Simulation summary

According to r²SCAN+rVV10, C6H7BrO4 in P21 has a distance to the next valence band of 0.00 eV. At the r2SCAN meta-GGA level, NbPd₆Au₂ in P4₂/mnm shows a mean Bader charge (Nb) of 1.63 e, a mean Bader charge (Pd) of -0.15 e and a mean Bader charge (Au) of -0.37 e. According to r2SCAN meta-GGA, CaPdCuGe₂ in I4̄m2 has an elastic constant (C11) of 147 GPa, an elastic constant (C12) of 45.1 GPa, an elastic constant (C13) of 75.9 GPa, an elastic constant (C33) of 147 GPa, an elastic constant (C44) of 38.4 GPa and an elastic constant (C66) of 24.4 GPa. According to r2SCAN meta-GGA, CrSbSe₂ in R3̄m has a states at Fermi level with spin-orbit coupling of 0.17 per eV per atom. At the r2SCAN meta-GGA level, NiRh₄Pt₃ in I4/mmm shows a shear modulus of 118 GPa, a Young's modulus of 306 GPa, a Poisson ratio of 0.30, a density of 15.6 g/cm³, a hydrostatic bulk modulus of 254 GPa and a universal anisotropy index of 0.36. At the r2SCAN meta-GGA level, LaYAgZn in F4̄3m shows a nearest neighbours (La–Ag) of 3.21 Å and a nearest neighbours (Y–Zn) of 3.21 Å. According to r2SCAN meta-GGA, La₃Ge₃Si in Imm2 has an elastic constant (C11) of 130 GPa, an elastic constant (C12) of 62.7 GPa, an elastic constant (C13) of 22.3 GPa, an elastic constant (C22) of 124 GPa, an elastic constant (C23) of 39.1 GPa and an elastic constant (C33) of 153 GPa. According to r2SCAN meta-GGA, Ca₅As₃H in P6₃/mcm has a mean electron effective mass of 1.20 m_e.